r²SCAN run on GaAlAsP (Cc, #9) finished: magnetic moment = 0.00 μB/atom